trigonal Al2ScLaO6 (P-3m1), in the LaYAl2O6 lattice by DFT-PBE => calculated band gap 3.16 eV
orthorhombic WVHf (Imma) by DFT (LDA) => volume 16.4 Å³ per atom